First-principles data

Crystal & System & Method & Remark & Result \\
\hline
α-cristobalite SiO2(101) with 4.9 single silanols per nm² & N atom (in Cl3H2NTa; bonded to 2 H and Ta) of the adsorbed product of the step O-TaCl4* + NH3 → O-TaCl3(NH2)* + HCl (earlier: TaCl5 binds at O-H and loses Cl as HCl), coverage 0.61 per nm² & r²SCAN ΔSCF on r²SCAN+rVV10 geometries & its lab check passed, but had no case like this; the product may have lower forms & N 1s core-level binding energy (CLBE, from the surface's pre-adsorption vacuum level, aligned to one measured peak) 404.55 eV \\
hydroxylated (001) surface of anatase TiO$_{2}$ with 4.7 terminal OH groups per nm² & N atom (bonded to 2 N, and to Ti of the surface) of intact adsorbed benzotriazole, at a coverage of 0.78/nm² & HSE06 ΔSCF on r²SCAN+rVV10 geometries & its lab check passed, but had no case like this; the real surface's full reconstruction is left out & N 1s core-level binding energy (CLBE, from the surface's pre-adsorption vacuum level, aligned to one measured peak) 406.57 eV \\
InGaZnO$_{4}$ (amorphous, 6.9 surface OH per nm²) & N atom (in a molecule with no bond to the surface; bonded to 2 C and Si; accepting an H bond from O) of intact adsorbed SiH3(NiPr2), at a coverage of 0.86/nm² & r²SCAN ΔSCF on r²SCAN+rVV10 geometries & its lab check passed, but had no case like this; one small patch, and a learned potential made the glass; the surface is metastable, as it has a lower form & N 1s core-level binding energy (CLBE, from the surface's pre-adsorption vacuum level, aligned to one measured peak) 403.34 eV \\
Ru(0001) (clean surface) & N atom (bonded to 2 C and Zr) of intact adsorbed Zr(NEtMe)4, at a coverage of 0.63/nm² & r²SCAN ΔSCF on r²SCAN+rVV10 geometries & its lab check passed, but had no case like this; the hole is probably overscreened in this small cell; a charge-transfer final state, so the main line may lie higher & N 1s binding energy (referenced to the Fermi level, calibrated to one measured line) 397.77 eV \\
amorphous HfO2 with 6.7 OH per nm² & N atom (bonded to 2 C and Si, and to Hf of the surface) of intact adsorbed SiH2(NMe2)2, coverage 0.84 per nm² & r²SCAN ΔSCF on r²SCAN+rVV10 geometries & its lab check passed, but had no case like this; one small patch, and a learned potential made the glass & N 1s core-level binding energy (CLBE, from the surface's pre-adsorption vacuum level, aligned to one measured peak) 403.54 eV \\
clean (10$\bar{1}$0) surface of AlN & surface N atom (bonded to 3 Al, and to Ta of the adsorbate; 0.2 Å above the adsorbate-free surface's top heavy atom) beside reacted Ta(NMe2)5 (split into C8H24N4Ta (on Al and N) and C2H6N (on Al)), at a coverage of 0.59/nm² & r²SCAN ΔSCF on r²SCAN+rVV10 geometries & its lab check passed, but had no case like this; other products may be lower & N 1s core-level binding energy (CLBE, from the surface's pre-adsorption vacuum level, aligned to one measured peak) 402.13 eV; E$_{B}$(N 1s) − E$_{B}$(substrate N 1s) 1.02 eV; N 1s BE shift from the substrate line (initial-state part only) 1.29 eV; final-state component of the N 1s CLS (referenced to the substrate line) -0.27 eV \\
β-Si$_{3}$N$_{4}$ (0001) facet functionalized with NH$_{2}$ at 6.0/nm² and NH at 6.0/nm² & N atom (in a molecule with no bond to the surface; bonded to 2 C and W; one of 2 alike) of intact adsorbed W(NtBu)2(NMe2)2, at a coverage of 0.67/nm² & HSE06 ΔSCF on r²SCAN+rVV10 geometries & its lab check passed, but had no case like this & N 1s core-level binding energy (CLBE, from the surface's pre-adsorption vacuum level, aligned to one measured peak) 402.64 eV; E$_{B}$(N 1s) − E$_{B}$(substrate N 1s) 2.21 eV \\
TiN(111) with a complete O monolayer at the would-be N positions and 1/3 ML of H bound to O & N atom (in C12H35HfN4; bonded to H, 2 C and Hf; donating an H bond to O; one of 3 alike) of reacted Hf(NEtMe)4 (turned into C12H35HfN4 (with H3 from the slab, on O)), at a coverage of 0.62/nm² & r²SCAN ΔSCF on r²SCAN+rVV10 geometries & its lab check passed, but had no case like this; an idealized termination; other products may be lower; the hole is probably overscreened in this small cell & N 1s binding energy (referenced to the Fermi level, calibrated to one measured line) 400.88 eV; E$_{B}$(N 1s) − E$_{B}$(substrate N 1s) 3.66 eV; final-state component of the N 1s CLS (referenced to the substrate line) 1.77 eV \\
amorphous In$_{2}$O$_{3}$ with an amorphous HfO$_{2}$ overlayer & added N atom (bonded to 2 In at 2.08 to 2.11 Å and 2 Hf at 2.12 to 2.20 Å; 0.3 Å into the amorphous In2O3 from the interface) at an O vacancy with 2 N in place of 2 O beside it (charge +2; 0.6 Å into the amorphous In2O3 from the interface) in a stack & HSE06 ΔSCF & atoms' shifts narrowly missed their lab check; one small model of the interface; includes a wider rearrangement of the stack & N 1s core-level binding energy referenced to the a-In$_{2}$O$_{3}$ VBM (calibrated against one experimental line) 393.66 eV \\
(OH + H)/Ge(100)-(2×1) (one pair per dimer, all OH on one side of the row) & N atom (in C9H17N2Zr; bonded to 2 C and Zr; accepting an H bond from O; one of 2 alike) of the adsorbed product of the step O-H* + ZrCp(NMe2)3 → O-Zr(C5H5)(NMe2)2* + HNMe2, at a coverage of 0.78/nm² & PBEsol ΔSCF on r²SCAN+rVV10 geometries & its lab check passed, but had no case like this; the product may have lower forms & N 1s core-level binding energy (CLBE, from the surface's pre-adsorption vacuum level, aligned to one measured peak) 402.51 eV \\
Al$_{2}$O$_{3}$ (amorphous, 7.2 surface OH per nm²) & N atom (bonded to 2 C and Ta; one of 4 alike) of intact adsorbed Ta(NMe2)5, at a coverage of 0.45/nm² & r²SCAN ΔSCF on r²SCAN+rVV10 geometries & its lab check passed, but had no case like this; one small patch, and a learned potential made the glass; the surface is metastable, as it has a lower form; partly dissociated, with a bond stretched by over 18%; at best metastable, as a reacted form is lower; a bond of the surface opens & N 1s core-level binding energy (CLBE, from the surface's pre-adsorption vacuum level, aligned to one measured peak) 402.42 eV \\
hydroxylated monoclinic ZrO2(001), with 7.5 bridging OH per nm² & N atom (in C6H18N3Zr; bonded to 2 C and Zr; one of 2 alike) of the adsorbed product of the step O-H* + Zr(NMe2)4 → O-Zr(NMe2)3* + HNMe2, coverage 0.93 per nm² & PBEsol ΔSCF on r²SCAN+rVV10 geometries & its lab check passed, but had no case like this; the product may have lower forms & N 1s core-level binding energy (CLBE, from the surface's pre-adsorption vacuum level, aligned to one measured peak) 402.52 eV \\
2×1-reconstructed Si(100) slab with both atoms of every dimer singly F-terminated & N atom (in C6H18N3Sn; bonded to 2 C and Sn; one of 3 alike) of reacted Sn(NMe2)4 (split into C6H18FN3Sn (with F from the slab, with no bond to the surface) and C2H6N (on Si)), at a coverage of 0.85/nm² & PBEsol ΔSCF on r²SCAN+rVV10 geometries & its lab check passed, but had no case like this; other products may be lower & N 1s core-level binding energy (CLBE, from the surface's pre-adsorption vacuum level, aligned to one measured peak) 404.15 eV \\
Mo(110) (clean surface) & N atom (bonded to 2 C and W) of intact adsorbed W(NtBu)2(NMe2)2, at a coverage of 0.65/nm² & RPBE ΔSCF on r²SCAN+rVV10 geometries & its lab check passed, but had no case like this; partly dissociated, with a bond stretched by over 18%; at best metastable, as a reacted form is lower & N 1s binding energy (referenced to the Fermi level, calibrated to one measured line) 398.12 eV \\
hydroxylated h-La$_{2}$O$_{3}$(0001) with 10.0 OH nm⁻² & N atom (in C6H17HfN2O; bonded to 2 C and Hf; accepting an H bond from O; one of 2 alike) of the adsorbed product of the step O-Hf(NEtMe)3* + H2O → O-Hf(NEtMe)2(OH)* + HNEtMe (earlier: Hf(NEtMe)4 binds at O-H and loses NEtMe as HNEtMe), at a coverage of 0.83/nm² & PBEsol ΔSCF on r²SCAN+rVV10 geometries & its lab check passed, but had no case like this; one of several forms of this termination; the surface is metastable, as it has a lower form; the product may have lower forms; a little less sure, as it converged slowly & N 1s core-level binding energy (CLBE, from the surface's pre-adsorption vacuum level, aligned to one measured peak) 401.10 eV \\
bare NiSi(010), in the setting Pnma, whose b is the shortest axis & N atom (bonded to 3 C, and to Si of the surface) of intact adsorbed NMe3, coverage 0.89 per nm² & r²SCAN ΔSCF on r²SCAN+rVV10 geometries & its lab check passed, but had no case like this; the thin slab distorts; the surface is metastable, as it has a lower form & N 1s binding energy (referenced to the Fermi level, calibrated to one measured line) 401.12 eV \\